Simulation summary

formula	space group	functional	result
half-Heusler TiPtGe	F-43m	r²SCAN	calculated smallest direct gap 1.98 eV
hexagonal AlNi3Si2Ti3	P-62m, #189	r²SCAN	shear modulus μ 94 GPa